{"compound": "GaIn₄Sb₄As", "space_group": "Imm2", "method": "DFT (LDA)", "excess enthalpy over a mechanical mixture of Imm2 In₄GaAs₅ and Imm2 In₄GaSb₅ [meV/atom]": 18.46}